First-principles data

baddeleyite-type HfO₂, Ag substitutional on Hf (AgHf), charge -2, spin 1/2, about C1 symmetry, nucleus: O with 2 Hf at 1.97 to 2.07 Å and 1 Ag at 2.07 Å, 2.07 Å from the atom with the most spin by PBEsol on HSE06 geometries => isotropic part of the ¹⁷O hyperfine tensor -46.5 MHz, anisotropic ¹⁷O hyperfine coupling constant b (A∥ = a + 2b) -17.4 MHz, ¹⁷O quadrupolar coupling constant CQ -3.09 MHz, atomic spin population (Voronoi partitioning) 0.110 electrons
α-Al₂O₃, Ca–H complex (Ca_{Al}–Hᵢ), charge -1, spin 1/2, about C1 symmetry, nucleus: O with 3 Al at 1.81 to 1.93 Å, 1 H at 1.98 Å and 1 Ca at 2.08 Å, 1.98 Å from the atom with the most spin by r2SCAN on HSE06 geometries (remark: this charge is never the stable one; in a test radical the isotropic part was over 25% off the all-electron value) => isotropic part of the ¹⁷O hyperfine tensor -55.4 MHz, anisotropic ¹⁷O hyperfine coupling constant b (A∥ = a + 2b) -9.79 MHz